Compound & Functional & Grafting energy [eV per site] \\
\hline
F on Si(111) at +1.2% strain & PBEsol & -0.802 \\